First-principles data

## PdZr6Te2 (space group P-62m)
HISS results
calculated band gap: 0.00 eV

## Rh3MnTi4 (space group P4/mmm)
MS0 results
mean density of states in a window of roughly ±0.4 eV centred on E_F: 0.741 states/eV per atom

## Ni2PtMo(100) (space group I-4m2), t_film = 5.4 Å
r2SCAN+rVV10 results
E_vac − E_F: 5.00 eV

## Ga4CaO7 (space group C2/c)
evGW@r2SCAN results
calculated max. energy gap near E_F: 5.630 eV
calculated energy gap between occupied and unoccupied states: 5.630 eV

## In7MgSr2 (space group P-4m2)
DFT (PBEsol) results
mean density of states in a window of roughly ±0.4 eV centred on E_F: 0.303 states/eV per atom

## WMoSTe3 (space group P21/m)
rev-vdW-DF2 results
volume per atom: 23.8 Å³/atom

## GaIn5As3Sb3 (space group P3m1), neutral In_i, supercell of 36 atoms
HSE06 hybrid DFT results
calculated energy gap between occupied and unoccupied states: 0.000 eV

## AlCo2YC (space group Cmcm)
r2SCAN-L results
mean density of states in a window of roughly ±0.4 eV centred on E_F: 0.615 states/eV per atom

## InAgMg2S4 (space group Cm), neutral V_Mg (site 2 of 2), supercell of 32 atoms
r2SCAN meta-GGA results
avg. 1NN radial relaxation around the defect (+ outward, − inward): 0.020 Å
max. displacement of host atoms: 0.250 Å

## AuPt2Hf(110) (space group P4/mmm), t_film = 7.3 Å
HSE06 hybrid DFT results
calculated band gap: 0.00 eV

## HfTi7C2N2 (space group Pmm2), Si substituting for C (site 2 of 2), 1 in 8
DFT (PBEsol) results
mean density of states in a window of roughly ±0.4 eV centred on E_F: 0.583 states/eV per atom

## AgGaP2Se6 (space group P-31c), Sn substituting for Ga, 1 in 4
DFT-LDA results
remark: doubtful: it includes the strain energy of another functional's geometry
energy of substitution: 0.52 eV

## LaKGeS4 (space group P21), neutral V_S (site 4 of 4), 28-atom cell, chemical potentials of the pure elements
r2SCAN meta-GGA results
defect formation enthalpy ΔH_f: 2.05 eV

## HfSnSe2Te2 (space group P-3m1), V substituting for Hf, 1 in 4
rVV10 results
remark: doubtful
cell spin magnetic moment: 1.511 Bohr magnetons

## layered CrLiO2 (space group R-3m), F_O, site fraction 1/14
HSE06 hybrid DFT results
remark: not the ground state
calculated max. energy gap near E_F: 2.644 eV
calculated energy gap between occupied and unoccupied states: 0.929 eV
cell spin magnetic moment: 22 Bohr magnetons
maximum spin magnetic moment on a single atom: 3.146 Bohr magnetons

## Sn5Ge5Si2 (space group P3m1), Al_Ge (site 1 of 5), site fraction 1/15
r2SCAN meta-GGA results
unit cell dimension a: 4.224 Å
lattice constant c: 21.18 Å
average distance from the dopant site to its 4 nearest neighbors: 2.622 Å
volume change per atom: 0.085 %